Calculated properties

* trigonal NaIrSe₂ (sodium iridium selenide) in P-3m1: hybrid DFT (HSE06) theoretical Eg 1.8 eV
* monoclinic Mg₃Zn₃S₂Te₃Se in Cm: PET-MAD-S 1.6 (machine-learned potential) volume per atom 26 Å3/atom
* monoclinic Pt₄SiGe₃ in Cm: HISS theoretical Eg 0.0 eV
* tetragonal Al₅P₂As₃ in I-4m2: GFN1-xTB (tight binding) elastic stiffness c44 42.01 GPa, ν (Hill average) 0.300, empirical Vickers hardness estimate 4.790 GPa, aggregate compressional wave velocity VP 5.840 km/s, transverse wave speed cT in a polycrystalline solid 3.123 km/s, elastic Debye temperature θD 373.3 K
* PbSb2SnO6 in R3: hybrid DFT (HSE06) me* 0.42 mₑ
* monoclinic Ba₆Se₃Te₂S in C2/m: revPBE0 theoretical Eg 3.4 eV
* orthorhombic CuSi (copper silicide) in Immm: r²SCAN+SOC DOS near EF (about ±0.2 eV) 0.242 states/eV per atom, average Fermi velocity 8.625 10⁵ m/s
* tetragonal In₃SbSe₂ in I4/mmm, uniaxial ε_[110] = +2.4%, ε⊥ = 0: DFT (PBEsol) (remark: without LO-TO splitting) maximum zone-center phonon frequency (no LO-TO splitting) 153 1/cm
* L21 Co₂FeSi, +2.25% (001) biaxial strain, out-of-plane dimension fixed: PET-OMat-S (machine-learned potential) softest optical mode frequency at q = 0 (negative if unstable) 190.9 1/cm
* Sc8Zr2ZnHg in I4/mmm: DFT (PBEsol) (remark: without LO-TO splitting) maximum zone-center phonon frequency (no LO-TO splitting) 224 1/cm
* monoclinic SnFe₂I₆ (tin iron iodide) in C2/m: B3LYP largest atomic spin magnetic moment 3.539 μB
* AlB2-type YSi₂, strained +1.2% in shear between [0001] and [1-100]: MN15-L DOS near EF (about ±0.2 eV) 0.575 states/eV per atom, average Fermi velocity 7.066 10⁵ m/s
* cubic LiScNiGe (lithium scandium nickel germanide) in F-43m: rVV10 elastic stiffness c44 81.68 GPa, ν (Hill average) 0.236, aggregate compressional wave velocity VP 5.801 km/s, transverse wave speed cT in a polycrystalline solid 3.409 km/s, elastic Debye temperature θD 465.9 K
* Sr2MgB2S6 in C2/m: DFT (r2SCAN) average electronic part of the relative permittivity 4.669, static refractive index n(0) averaged over directions 2.161
* Zr2GaP in Cmcm: BEEF-vdW volume per atom 19 Å3/atom
* trigonal In₂AsSb in P3m1: DFT (PBEsol) elastic stiffness c44 18.03 GPa, ν (Hill average) 0.303, empirical Vickers hardness estimate 3.263 GPa, aggregate compressional wave velocity VP 3.686 km/s, transverse wave speed cT in a polycrystalline solid 1.958 km/s, elastic Debye temperature θD 206.5 K